{"formula": "AsGeSe", "sg": "Pnna", "xc": "the single-layer tool (HSE06, on r²SCAN+D4's structure)", "band gap of a free layer in HSE06 [eV]": 2.74}
{"formula": "ordered SiTe0.25S0.75", "sg": "P-1", "xc": "the single-layer tool (HSE06, on r²SCAN+D4's structure)", "band gap of a free layer in HSE06 [eV]": 2.10}
{"formula": "tetragonal BiOBr", "sg": "P4/nmm", "xc": "the single-layer tool (HSE06, on r²SCAN+rVV10's structure)", "band gap of a free layer in HSE06 [eV]": 3.38}